First-principles data

Formula; Symmetry; Theory; Result
Ni6In2BiSb; Pmm2; WC; electronic density of states near the Fermi level (within about 0.2 eV) 0.592 states/eV per atom
NbP (niobium phosphide); Fm-3m; PBEsol; "electronic density of states near the Fermi level (within about 0.2 eV) 0.778 states/eV per atom; ΔE (vs. I41md phase) 421.8 meV per atom"